Crystal, Symmetry, System, Functional, Remark, Result
D019 Fe3Sn, P63/mmc, (0001) surface, the study of adsorption in BEEF-vdW (on RPBE's structures), -, standard deviation of the oxygen adsorption energy over the BEEF-vdW ensemble 0.22 eV
Y2IrO6, "P212121, orthorhombic", -, r2SCAN, -, modulus of elasticity in shear 38 GPa; elastic modulus 99 GPa
La7Ni16, "I-42m, tetragonal", -, r2SCAN, -, mass per unit volume 8.36 g/cm^3; ΔE vs. competing phases -17 meV/atom; cohesive energy (E_coh) 4.71 eV per atom; DOS at EF 0.56 per eV per atom
Li3Mn2(P2O7)2, "P1, triclinic", "neutral missing oxygen atom (VO), O-rich growth conditions", r2SCAN+U, -, defect formation energy 4.31 eV
CsSnSbTe3, "P21/m, monoclinic", -, HSE06, -, calculated smallest valence-to-conduction band separation at the same k-point 1.15 eV; calculated Eg^SOC 0.90 eV
Nb3AlC, "Pm-3m, cubic", -, r2SCAN, -, enthalpy of formation -0.23 eV per atom
β-MgPd3, Pm-3m, -, r2SCAN, -, mass per unit volume 9.39 g/cm^3; ΔE vs. competing phases 8 meV/atom; cohesive energy (E_coh) 3.97 eV per atom; DOS at EF 0.91 per eV per atom
ReGe2, "C2/m, monoclinic", (20-1) face, RPBE, -, E_surf 1.02 J/m²
Ba5Si8O21, "C2/c, monoclinic", -, HSE06, -, calculated band gap 6.36 eV
Sr2LaN2, "R-3m, rhombohedral", -, r2SCAN+rVV10, -, magnetization M 0.00 μ_B/atom
Ta31Bi, Fm-3m, no spin, r2SCAN, -, mass per unit volume 16.55 g/cm^3; cohesive energy (E_coh) 7.75 eV per atom; DOS at EF 1.094 per eV per atom
orthorhombic Y2TiO5, "Pnma, orthorhombic", start: r²SCAN, GW (G₀W₀@r2SCAN), -, calculated band gap 5.78 eV
Ag3Cu3P2S8, P1, interstitial Zn, "the study of a defect (r2SCAN, against HSE06's band edges)", -, "ΔHf of the defect at EF = E_VBM + Eg/2 in its most favorable growth limit 3.11 eV; formation energy of the interstitial with the Fermi level at midgap, referenced to the pure element 1.64 eV"
GdNiRh, "Imma, orthorhombic", -, r2SCAN, -, site magnetic moment (max.) 7.13 μ_B; magnetic polarization J 1.65 T; magnitude of the spin polarisation P at the Fermi energy 17 %; FM stabilisation energy against the most favourable competing order 20 meV per magnetic atom
ErGaF6, "Fm-3m, cubic", -, r2SCAN+rVV10, -, volume per atom 16.2 Å^3/atom
CaPd4Sb2, "P42/mnm, tetragonal", (211) face, r2SCAN, -, E_surf 0.92 J/m²
Pd5Sn2, "P4/mmm, tetragonal", -, r2SCAN, -, magnetization M 0.00 μ_B/atom
SrV2O5, Pmmn, -, r2SCAN+rVV10, -, site magnetic moment (max.) 0.69 μ_B; magnetic polarization J 0.00 T; FM stabilisation energy against the most favourable competing order -23 meV per magnetic atom
Hf2NbIn, "Cmcm, orthorhombic", (221) face, r2SCAN+rVV10, -, E_surf 2.08 J/m²
Li2AgSn2, "I41/amd, tetragonal", (101) face, r2SCAN, -, vacuum work function 4.38 eV
Hf5Ge3, "P63/mcm, hexagonal", -, r2SCAN+rVV10, -, mass per unit volume 12.27 g/cm^3; ΔE vs. competing phases 8 meV/atom; cohesive energy (E_coh) 6.47 eV per atom; DOS at EF 0.36 per eV per atom
MoSe11F72, "P-3, trigonal", -, optB86b-vdW, -, magnetization M 0.00 μ_B/atom
ScF3, P6/mmm, -, r2SCAN+rVV10, -, modulus of elasticity in shear 37 GPa; elastic modulus 94 GPa
HfVF6, "Fm-3m, cubic", -, r2SCAN, -, enthalpy of formation -3.69 eV per atom
Rb3Nb(O2)4, "I-42m, tetragonal", (101) face, r2SCAN, may be polar, E_surf 0.53 J/m²
Mg2ZnTe3, "Cc, monoclinic", -, HSE06, -, calculated band gap 2.93 eV
AlGeP, "Imm2, orthorhombic", -, HSE06, -, calculated band gap 1.65 eV
V2B3, "Cmcm, orthorhombic", -, r2SCAN+rVV10, -, mass per unit volume 5.44 g/cm^3; ΔE vs. competing phases 2 meV/atom; cohesive energy (E_coh) 6.62 eV per atom; DOS at EF 0.38 per eV per atom
KPtSb2, "Cmcm, orthorhombic", -, r2SCAN+rVV10, -, incompressibility 60 GPa
ZnHfO3, "R-3c, rhombohedral", -, HSE06, -, calculated smallest valence-to-conduction band separation at the same k-point 5.28 eV; calculated Eg^SOC 5.24 eV
Y7ScV8O32, "I-4, tetragonal", (103) face, r2SCAN, -, E_surf 1.07 J/m²
Ta3Co5, Cmcm, -, r2SCAN, -, energy cost of the most favourable interchange of two atoms of different species 0.94 eV